First-principles data

## Al2SiTe (I-42d)
PET-OMAD-S (machine-learned potential) results
remark: without LO-TO splitting
highest zone-center phonon frequency: 469 cm-1

## PtPdH₆ (R-3, rhombohedral), -0.8% biaxial strain in the (10-10) plane
HSE06 hybrid DFT results
remark: without LO-TO splitting
highest zone-center phonon frequency: 2111 cm-1

## ZnLiKSe₂ (I-4m2, tetragonal)
SOGGA results
formation energy: -1.0 eV/atom

## InGa3P4 (R3m)
HISS results
theoretical smallest direct gap: 2.288 eV